Within optB86b-vdW, a WSe2 monolayer covered by a parallel-oriented MoSe2 monolayer in AbA BcB registry (sites lettered from the bottom, anions in capitals, strained to a common lattice) (remark: not checked against measurements; sensitive to the choice of valence shells) is found to have an interlayer spacing between the facing atomic planes of 3.180 Å.